With DD-PBE0 on HSE06 geometries, we obtain for a vacancy on the Y sublattice next to N substituting for O in cubic yttria (Ia3̄) (charge +1, spin 1/2, on the Y site with 6 O at a mean 2.28 Å, about C1 symmetry, nucleus: Y with 6 O at 2.21 to 2.43 Å and 1 N at 2.87 Å, 2.87 Å from the atom with the most spin) (remark: the isotropic part lacks core polarization) an A_iso(⁸⁹Y) of 4.03 MHz and an anisotropic ⁸⁹Y hyperfine parameter b (A∥ = a + 2b) of -0.43 MHz.